Calculated properties

| crystal | functional | remark | result |
|---|---|---|---|
| interface of gallium antimonide with Al0.8125Ga0.1875As0.25Sb0.75, coherently strained to (110)-oriented InAs | HSE06 + spin-orbit coupling | - | CBM of Al0.8125Ga0.1875As0.25Sb0.75 relative to GaSb 0.311 eV; VBM of GaSb relative to Al0.8125Ga0.1875As0.25Sb0.75 0.495 eV; calculated Eg(GaSb) 0.619 eV; calculated Eg(Al0.8125Ga0.1875As0.25Sb0.75) 1.425 eV |
| Ge/Zn0.6875Cd0.3125S on Ge(110) | HSE06 + spin-orbit coupling | this method failed a lab check: barrier for electrons | CBM of Zn0.6875Cd0.3125S relative to Ge -0.134 eV |
| BiYO3/BaZr0.5Sn0.5O3 on BiYO3(001) | a dielectric-dependent hybrid + spin-orbit coupling | this method failed a lab check: barrier for electrons | CBM of BaZr0.5Sn0.5O3 relative to BiYO3 1.317 eV |
| interface of lanthanum scandate with strontium stannate, coherently strained to (001)-oriented SrSnO3 | a dielectric-dependent hybrid + spin-orbit coupling | this method failed a lab check: barrier for electrons | CBM of SrSnO3 relative to LaScO3 -2.541 eV |
| In0.5625Al0.4375As0.375P0.625/In0.5625Ga0.4375As0.3125P0.6875 on GaAs(001) | HSE06 + spin-orbit coupling | - | CBM of In0.5625Ga0.4375As0.3125P0.6875 relative to In0.5625Al0.4375As0.375P0.625 -0.336 eV; VBM of In0.5625Al0.4375As0.375P0.625 relative to In0.5625Ga0.4375As0.3125P0.6875 -0.172 eV; calculated Eg(In0.5625Al0.4375As0.375P0.625) 1.946 eV; calculated Eg(In0.5625Ga0.4375As0.3125P0.6875) 1.438 eV |
| interface of InP0.875As0.125 with Ga0.375In0.625As, coherently strained to (110)-oriented Ga0.375In0.625As | HSE06 + spin-orbit coupling | - | CBM of Ga0.375In0.625As relative to InP0.875As0.125 -0.308 eV; VBM of InP0.875As0.125 relative to Ga0.375In0.625As -0.368 eV; calculated Eg(InAs0.125P0.875) 1.201 eV; calculated Eg(In0.625Ga0.375As) 0.524 eV |
| interface of β-Ga1.5Al0.5O3 with β-Ga0.75Al1.25O3, coherently strained to (−201)-oriented β-Al1.25In0.25Ga0.5O3 | a dielectric-dependent hybrid + spin-orbit coupling | - | CBM of β-Ga0.75Al1.25O3 relative to β-Ga1.5Al0.5O3 0.717 eV; calculated Eg(β-Ga1.5Al0.5O3) 5.535 eV; calculated Eg(β-Ga0.75Al1.25O3) 6.499 eV |
| Si/Si0.09375Ge0.90625 on Ge(001) | HSE06 + spin-orbit coupling | - | CBM of Si0.09375Ge0.90625 relative to Si 0.774 eV; VBM of Si relative to Si0.09375Ge0.90625 -0.466 eV; calculated Eg(Si) 0.469 eV; calculated Eg(Si0.09375Ge0.90625) 0.776 eV |
| NaTa0.25Sb0.75O3/K0.5Ag0.5TaO3 on NaTa0.25Sb0.75O3(001) | a dielectric-dependent hybrid + spin-orbit coupling | this method failed a lab check: barrier for electrons | CBM of K0.5Ag0.5TaO3 relative to NaTa0.25Sb0.75O3 -0.136 eV |
| GaAs/In0.3125Al0.6875As0.375P0.625 on GaAs(110) | HSE06 + spin-orbit coupling | - | CBM of In0.3125Al0.6875As0.375P0.625 relative to GaAs 0.090 eV; VBM of GaAs relative to In0.3125Al0.6875As0.375P0.625 0.608 eV; calculated Eg(GaAs) 1.304 eV; calculated Eg(In0.3125Al0.6875As0.375P0.625) 2.002 eV |
| interface of InP0.3125As0.6875 with indium arsenide, coherently strained to (001)-oriented InAs | HSE06 + spin-orbit coupling | - | CBM of InAs relative to InP0.3125As0.6875 -0.138 eV; VBM of InP0.3125As0.6875 relative to InAs -0.073 eV; calculated Eg(InAs0.6875P0.3125) 0.511 eV; calculated Eg(InAs) 0.300 eV |
| Zn0.375Mg0.625S0.75Se0.25/Ge on GaAs(110) | HSE06 + spin-orbit coupling | this method failed a lab check: barrier for electrons | CBM of Ge relative to Zn0.375Mg0.625S0.75Se0.25 -0.279 eV |
| interface of germanium with Si0.71875Ge0.21875Sn0.0625, coherently strained to (001)-oriented Si0.25Ge0.75 | HSE06 + spin-orbit coupling | - | CBM of Si0.71875Ge0.21875Sn0.0625 relative to Ge -0.406 eV; VBM of Ge relative to Si0.71875Ge0.21875Sn0.0625 0.495 eV; calculated Eg(Ge) 0.704 eV; calculated Eg(Si0.71875Ge0.21875Sn0.0625) 0.793 eV |
| interface of In0.4375Ga0.5625As0.5P0.5 with In0.25Ga0.75As0.375P0.625, coherently strained to (001)-oriented GaAs | HSE06 + spin-orbit coupling | - | CBM of In0.25Ga0.75As0.375P0.625 relative to In0.4375Ga0.5625As0.5P0.5 0.184 eV; VBM of In0.4375Ga0.5625As0.5P0.5 relative to In0.25Ga0.75As0.375P0.625 0.098 eV; calculated Eg(In0.4375Ga0.5625As0.5P0.5) 1.352 eV; calculated Eg(In0.25Ga0.75As0.375P0.625) 1.634 eV |
| ZnTe/Hg0.375Mg0.625Se on ZnTe(001) | HSE06 + spin-orbit coupling | - | CBM of Hg0.375Mg0.625Se relative to ZnTe -1.266 eV; VBM of ZnTe relative to Hg0.375Mg0.625Se 0.952 eV; calculated Eg(ZnTe) 1.989 eV; calculated Eg(Hg0.375Mg0.625Se) 1.675 eV |
| In0.4375Al0.5625As0.9375P0.0625/In0.375Ga0.625P on GaP0.5625Sb0.4375(001) | HSE06 + spin-orbit coupling | - | CBM of In0.375Ga0.625P relative to In0.4375Al0.5625As0.9375P0.0625 -0.054 eV; VBM of In0.4375Al0.5625As0.9375P0.0625 relative to In0.375Ga0.625P 0.098 eV; calculated Eg(In0.4375Al0.5625As0.9375P0.0625) 1.706 eV; calculated Eg(In0.375Ga0.625P) 1.750 eV |
| interface of In0.125Al0.875As0.0625Sb0.9375 with Ga0.9375Al0.0625Sb, coherently strained to (001)-oriented GaSb | HSE06 + spin-orbit coupling | - | CBM of Ga0.9375Al0.0625Sb relative to In0.125Al0.875As0.0625Sb0.9375 -0.403 eV; VBM of In0.125Al0.875As0.0625Sb0.9375 relative to Ga0.9375Al0.0625Sb -0.353 eV; calculated Eg(In0.125Al0.875As0.0625Sb0.9375) 1.396 eV; calculated Eg(Al0.0625Ga0.9375Sb) 0.640 eV |
| interface of strontium hafnate with KNb0.75Ta0.25O3, coherently strained to (001)-oriented SrHfO3 | a dielectric-dependent hybrid + spin-orbit coupling | this method failed a lab check: barrier for electrons | CBM of KNb0.75Ta0.25O3 relative to SrHfO3 -2.903 eV |
| interface of In0.625Al0.375As0.5Sb0.5 with Ga0.8125Al0.1875Sb, coherently strained to (001)-oriented Ga0.8125Al0.1875Sb | HSE06 + spin-orbit coupling | - | CBM of Ga0.8125Al0.1875Sb relative to In0.625Al0.375As0.5Sb0.5 0.323 eV; VBM of In0.625Al0.375As0.5Sb0.5 relative to Ga0.8125Al0.1875Sb -0.313 eV; calculated Eg(In0.625Al0.375As0.5Sb0.5) 0.782 eV; calculated Eg(Al0.1875Ga0.8125Sb) 0.791 eV |
| interface of germanium with Ge0.1875Si0.8125, coherently strained to (001)-oriented Si0.25Ge0.75 | HSE06 + spin-orbit coupling | - | CBM of Ge0.1875Si0.8125 relative to Ge -0.581 eV; VBM of Ge relative to Ge0.1875Si0.8125 0.562 eV; calculated Eg(Ge) 0.704 eV; calculated Eg(Si0.8125Ge0.1875) 0.684 eV |
| interface of indium phosphide with Al0.375In0.625As, coherently strained to (001)-oriented InP | HSE06 + spin-orbit coupling | - | CBM of Al0.375In0.625As relative to InP 0.048 eV; VBM of InP relative to Al0.375In0.625As -0.284 eV; calculated Eg(InP) 1.384 eV; calculated Eg(In0.625Al0.375As) 1.149 eV |
| In0.4375Ga0.5625As/In0.1875Al0.8125As on InP(001) | HSE06 + spin-orbit coupling | - | CBM of In0.1875Al0.8125As relative to In0.4375Ga0.5625As 0.746 eV; VBM of In0.4375Ga0.5625As relative to In0.1875Al0.8125As 0.380 eV; calculated Eg(In0.4375Ga0.5625As) 0.627 eV; calculated Eg(In0.1875Al0.8125As) 1.753 eV |
| interface of La0.5Y0.5Sc0.75In0.25O3 with La0.5Y0.5Al0.5Sc0.5O3, coherently strained to (001)-oriented SrTiO3 | a dielectric-dependent hybrid + spin-orbit coupling | this method failed a lab check: barrier for electrons | CBM of La0.5Y0.5Al0.5Sc0.5O3 relative to La0.5Y0.5Sc0.75In0.25O3 -0.136 eV |
| In0.9375Ga0.0625Sb/Cd0.75Mg0.25Te on InSb(110) | HSE06 + spin-orbit coupling | a layer has next to no gap; this method failed a lab check: barrier for electrons | CBM of Cd0.75Mg0.25Te relative to In0.9375Ga0.0625Sb 0.737 eV |
| interface of In0.625Al0.375As0.9375P0.0625 with Ga0.75In0.25As, coherently strained to (001)-oriented InP | HSE06 + spin-orbit coupling | - | CBM of Ga0.75In0.25As relative to In0.625Al0.375As0.9375P0.0625 -0.301 eV; VBM of In0.625Al0.375As0.9375P0.0625 relative to Ga0.75In0.25As -0.289 eV; calculated Eg(In0.625Al0.375As0.9375P0.0625) 1.199 eV; calculated Eg(In0.25Ga0.75As) 0.609 eV |
| interface of Mg0.1875Cd0.8125Se with InSb0.3125As0.6875, coherently strained to (110)-oriented InAs | HSE06 + spin-orbit coupling | this method failed a lab check: barrier for electrons | CBM of InSb0.3125As0.6875 relative to Mg0.1875Cd0.8125Se -0.254 eV |
| interface of Zn0.0625Cd0.75Mg0.1875S with ZnS0.375Se0.3125Te0.3125, coherently strained to (110)-oriented GaAs | HSE06 + spin-orbit coupling | - | CBM of ZnS0.375Se0.3125Te0.3125 relative to Zn0.0625Cd0.75Mg0.1875S 0.535 eV; VBM of Zn0.0625Cd0.75Mg0.1875S relative to ZnS0.375Se0.3125Te0.3125 -0.962 eV; calculated Eg(Zn0.0625Cd0.75Mg0.1875S) 2.490 eV; calculated Eg(ZnS0.375Se0.3125Te0.3125) 2.063 eV |
| interface of zinc telluride with Mg0.4375Cd0.5625Se, coherently strained to (001)-oriented GaSb | HSE06 + spin-orbit coupling | - | CBM of Mg0.4375Cd0.5625Se relative to ZnTe -0.909 eV; VBM of ZnTe relative to Mg0.4375Cd0.5625Se 1.116 eV; calculated Eg(ZnTe) 1.959 eV; calculated Eg(Cd0.5625Mg0.4375Se) 2.166 eV |
| KTaO3/Sr0.5Pb0.5Zr0.25Ti0.75O3 on KTaO3(001) | a dielectric-dependent hybrid + spin-orbit coupling | this method failed a lab check: barrier for electrons | CBM of Sr0.5Pb0.5Zr0.25Ti0.75O3 relative to KTaO3 -0.038 eV |
| interface of germanium with In0.0625Ga0.9375As0.6875P0.3125, coherently strained to (110)-oriented GaAs | HSE06 + spin-orbit coupling | this method failed a lab check: barrier for electrons | CBM of In0.0625Ga0.9375As0.6875P0.3125 relative to Ge 0.064 eV |
| interface of lead metastannate with SrHf0.25Zr0.75O3, coherently strained to (001)-oriented SrHf0.75Ti0.25O3 | a dielectric-dependent hybrid + spin-orbit coupling | this method failed a lab check: barrier for electrons | CBM of SrHf0.25Zr0.75O3 relative to PbSnO3 1.911 eV |
| interface of GaP0.0625As0.9375 with In0.3125Al0.6875As0.125P0.875, coherently strained to (001)-oriented GaAs | HSE06 + spin-orbit coupling | - | CBM of In0.3125Al0.6875As0.125P0.875 relative to GaP0.0625As0.9375 -0.007 eV; VBM of GaP0.0625As0.9375 relative to In0.3125Al0.6875As0.125P0.875 0.714 eV; calculated Eg(GaAs0.9375P0.0625) 1.354 eV; calculated Eg(In0.3125Al0.6875As0.125P0.875) 2.061 eV |